CoAg2Cu in Pmm2, at a pressure of 12 GPa / PBE / density of states within about 0.2 eV of the Fermi level: 0.865 states/eV per atom / spin polarisation near the Fermi level: -64.27 % / largest spin moment on one atom: 1.534 μB